Calculated properties

Sr2YUO6 [P21/c] by r2SCAN+U -> local magnetic moment on U 0.90 Bohr magnetons
ThCrB4 [Pbam] by DFT (r2SCAN) -> max. atomic-sphere spin moment m_s 1.46 Bohr magnetons, average spin splitting within 1 eV below the valence band maximum 0.037 eV, mean spin splitting ⟨ΔE_s⟩ of the empty bands (lowest 1 eV) 0.037 eV, maximum current spin polarization 9 %, min E(other magnetic orders) − min E(altermagnetic orders) 1.6 meV per magnetic atom
Cu2NiO3 [Pmmn] by r2SCAN+U -> elastic stiffness C11 375 GPa, elastic stiffness C12 98.0 GPa, elastic stiffness C13 93.5 GPa, elastic stiffness C22 177 GPa, elastic stiffness C23 71.9 GPa, elastic stiffness C33 155 GPa
SrMgSi [P63/mmc] by DFT (r2SCAN) -> ΔE_hull 74 meV atom⁻¹, cohesive energy E_c 3.13 eV/atom, calculated density 2.89 g/cm³
Sc2Co4Ga3 [Cmce] by DFT (r2SCAN) -> net magnetic moment μ 0.0 μB per atom
AcPa2NpO8 [I-4m2] by DFT (r2SCAN) -> minimum protactinium–oxygen bond distance d_min 2.32 Å, minimum neptunium–oxygen bond distance d_min 2.44 Å, minimum actinium–oxygen bond distance d_min 2.52 Å
K4PH [C2/c] by r2SCAN+rVV10 -> splitting of the top two valence bands 0.00 eV
Sc3CBr3 [P21/m] by DFT (r2SCAN) -> ΔE_f -1.5 eV/atom
La6AuIn2 [P-62m] by DFT (r2SCAN) -> EFG V_zz (In) 16.8 ×10²¹ V/m², EFG asymmetry parameter η at the In site 0.09, absolute value of the nuclear quadrupole coupling constant of indium 313 MHz, frequency of the uppermost In NQR line 52.1 MHz
AlTi3S6 [P-1] by DFT (r2SCAN) -> average volume per atom 18 A^3/atom
LaIrPdGe2 [P4/nmm] by DFT (r2SCAN) -> EFG V_zz (La) 5.65 ×10²¹ V/m², EFG asymmetry parameter η at the La site 0.00, absolute value of the nuclear quadrupole coupling constant of lanthanum 28.1 MHz, frequency of the uppermost La NQR line 6.03 MHz, EFG V_zz (Pd) 5.46 ×10²¹ V/m², EFG asymmetry parameter η at the Pd site 0.00
Mg4Pd5Sn4 [R3m] by DFT (r2SCAN) -> number of 4d electrons per palladium atom in filled states 9.5, centroid of the occupied Pd 4d PDOS (E_F = 0) -3.49 eV, number of 5s electrons per tin atom in filled states 1.6, centroid of the occupied Sn 5s PDOS (E_F = 0) -7.59 eV, number of 5p electrons per tin atom in filled states 3.2, centroid of the occupied Sn 5p PDOS (E_F = 0) -2.92 eV
Cs2CeAsS3Cl2 [Pnma] by r2SCAN+rVV10 -> spin splitting between the valence band edges 1.05 eV, opposite-spin CBM relative to the overall CBM 0.51 eV
C18H11N3O2 [P1] by r2SCAN+rVV10 -> DOS effective mass m_d* of the conduction band 3.2 m_0, effective conduction band density of states (300 K) 1.4e+20 per cm³, energy separation between the two lowest conduction bands 0.06 eV, m_h 4.2 m_0, hole density-of-states effective mass 4.5 m_0, 300 K effective density of valence-band states N_V 2.4e+20 per cm³
La2Mg16Al [R3m] by DFT (r2SCAN) -> La 5d partial density of states at the Fermi level per eV per La atom 0.86, La 4f partial density of states at the Fermi level per eV per La atom 0.079, Al 3p partial density of states at the Fermi level per eV per Al atom 0.28
Nb2Ir2SnSi [Pm] by DFT (r2SCAN) -> average Nb Bader charge 1.46 e, average Ir Bader charge -1.77 e, average Sn Bader charge 0.32 e, average Si Bader charge 0.30 e
Ag3Mg2F7 [I4/mmm] by DFT (r2SCAN) -> number of 4d electrons per silver atom in filled states 10, centre of gravity of the occupied Ag 4d states with respect to the top of the valence band -0.67 eV, number of 2p electrons per fluorine atom in filled states 5.8, centre of gravity of the occupied F 2p states with respect to the top of the valence band -3.50 eV
GeAsP [C2] by r2SCAN+rVV10 shifted to the HSE06 gap -> refractive index in the long-wavelength limit 3.03, high-frequency relative permittivity 9.18, refractive index at a wavelength of 589 nm 3.47, static electronic birefringence 0.110, double refraction for 589 nm light 0.316, direct absorption edge (α = 1 μm⁻¹) 2.39 eV
Y4RuAl12 [Im-3m] by DFT (r2SCAN) -> minimum ruthenium–aluminum bond distance d_min 2.45 Å, minimum Al–Al interatomic distance 2.85 Å, minimum yttrium–aluminum bond distance d_min 3.05 Å
Pa7Te [Fm-3m] by DFT (r2SCAN) -> DOS(E_F) 1.48 per eV per atom
Mg3Ru2ZnSn3 [P-62m] by DFT (r2SCAN) -> interband contribution to ε_2 at 3 eV 18, interband contribution to ε_2 at 5 eV 10
Hf3AlN [Cmcm] by DFT (r2SCAN) -> G 107 GPa, elastic modulus (E) 264 GPa, Poisson's ratio σ 0.23, calculated density 11.5 g/cm³, bulk modulus 162 GPa, universal anisotropy 0.25; vs measured: Hf3AlN (phase not stated): shear modulus 100 GPa (ceramic), Young's modulus 246 GPa (ceramic), density 11.2 g/cm³ (ceramic), bulk modulus 149 GPa (ceramic)
Ni2IrZn8 [C2/m] by DFT (r2SCAN) -> interband contribution to ε_2 at 0.5 eV 75, interband contribution to ε_2 at 0.75 eV 48, interband contribution to ε_2 at 1 eV 46, interband contribution to ε_2 at 1.25 eV 28, interband contribution to ε_2 at 1.5 eV 21, interband contribution to ε_2 at 2 eV 16
Pt2CoGa [I4/mmm] by DFT (r2SCAN) -> G 81.3 GPa, elastic modulus (E) 216 GPa, Poisson's ratio σ 0.33, calculated density 15.4 g/cm³, bulk modulus 213 GPa, universal anisotropy 0.50